transition-state theory on HSE06-D3(BJ)//r2SCAN+rVV10 predicts that the reaction O-H* + Ru(tmm)(CO)3 → O-Ru(CO)3(tmm·H)* (Ru(tmm)(CO)3 = tricarbonyl(trimethylenemethane)ruthenium) at a full inhibitor layer of butylphosphonic acid (bound by BuPO3H2 + OH* → PC4H10O3* + H2O; 3.4 per nm²), less one molecule per cell, on amorphous SiO2 with 4.1 OH per nm² (1.45 nm² cell, gas at 10 Pa) (remark: not checked against measurements; one patch of a glass that a learned potential made; the slab has a lower form; with estimated vibrations) has a log10 of the rate constant of the reaction from the adsorbed state in s⁻¹ (250 °C) of -4.7.

transition-state theory on optB88-vdW//r2SCAN+rVV10 gives the reaction [C2H3O2]* + WCl5 → Cl* + [C2H3O2]WCl4 at a full inhibitor layer of acetic acid (bound by AcOH + NH2* → C2H3O2* + NH3; 4.3 per nm²), less one molecule per cell, on amorphous Si3N4 with 4.3 NH2 and 4.3 NH per nm² (1.16 nm² cell, gas at 10 Pa) (remark: not checked against measurements; its edge-sharing tetrahedra may be unusually reactive; one patch of a glass that a learned potential made; the slab has a lower form; with estimated vibrations) a log10 of the rate constant of the reaction from the adsorbed state in s⁻¹ (400 °C) of -1.2.

transition-state theory on optB88-vdW//r2SCAN+rVV10 gives the reaction [C2H3O2]* + Hf(OtBu)4 → OtBu* + [C2H3O2]Hf(OtBu)3* (Hf(OtBu)4 = tetrakis(tert-butoxo)hafnium) at a full inhibitor layer of acetic acid (bound by AcOH → C2H3O2* + ½ H2; 7.6 per nm²) on clean Ru(0001) (in-plane cell area 1.57 nm², pressure of the gas 10 Pa) (remark: not checked against measurements; a surface atom is drawn up, over an unknown barrier; from a constrained structure, not a true saddle; its electronic state is in doubt; with estimated vibrations) a log10 of the rate constant of the reaction from the adsorbed state in s⁻¹ (250 °C) of -51.9.

transition-state theory on ωB97M-V//r2SCAN+rVV10 predicts that the reaction O-[C4H12NSi]* + Hf(NEtMe)4 → O-Hf(NEtMe)3* + [C4H12NSi]NEtMe (Hf(NEtMe)4 = tetrakis(ethylmethylamido)hafnium) at a full inhibitor layer of bis(dimethylamino)dimethylsilane (bound by SiMe2(NMe2)2 + H* → SiC4H12N* + C2H7N; 1.7 per nm²), less one molecule per cell, on amorphous HfO2 with 6.7 OH per nm² (1.19 nm² cell, gas at 10 Pa) (remark: not checked against measurements; crowded by its periodic images; from a constrained structure, not a true saddle; one patch of a glass that a learned potential made; with estimated vibrations) has a log10 of the rate constant of the reaction from the adsorbed state in s⁻¹ (250 °C) of -2.7.

transition-state theory on rev-vdW-DF2//r2SCAN+rVV10 predicts that the reaction [C6H13S]* + Mo(CO)6 → [C6H13S]Mo(CO)5* + CO at a full inhibitor layer of hexanethiol (bound by HexSH → C6H13S* + ½ H2; 6.1 per nm²), less one molecule per cell, on bare W(110) (1.48 nm² cell, gas at 10 Pa) (remark: not checked against measurements; a lower path may exist; from a constrained structure, not a true saddle; the reference layer relaxed to a lower form; the top may be a constrained point on the way into the layer; with estimated vibrations) has a log10 of the rate constant of the reaction from the adsorbed state in s⁻¹ (250 °C) of -22.2.

transition-state theory on HSE06-D3(BJ)//r2SCAN+rVV10 gives the reaction MoCl5 → MoCl4* + Cl* at a full inhibitor layer of (dimethylamino)dimethyl(octyl)silane (bound by SiMe2(nOct)(NMe2) + H* → SiC10H23* + C2H7N; 2.7 per nm²), less one molecule per cell, on amorphous Al2O3 with 7.2 OH per nm² (1.11 nm² cell, gas at 10 Pa) (remark: not checked against measurements; energies may be too low, as the slab itself rearranged; from a constrained structure, not a true saddle; one patch of a glass that a learned potential made; the slab has a lower form; the top may be a constrained point on the way into the layer; with estimated vibrations) a log10 of the rate constant of the reaction from the adsorbed state in s⁻¹ (400 °C) of 9.1.

transition-state theory on rev-vdW-DF2//r2SCAN+rVV10 predicts that the reaction [C2H6N]* + Mo(C6H6)2 → [C2H6N]Mo(C6H6)* + C6H6 at a full inhibitor layer of bis(dimethylamino)dimethylsilane (bound by SiMe2(NMe2)2 → SiC4H12N* + C2H6N*; 1.1 per nm²) on bare TiN(100) (1.78 nm² cell, gas at 10 Pa) (remark: not checked against measurements; from a constrained structure, not a true saddle; its electronic state is in doubt; the true top may be higher; with estimated vibrations) has a log10 of the rate constant of the reaction from the adsorbed state in s⁻¹ (250 °C) of -6.7.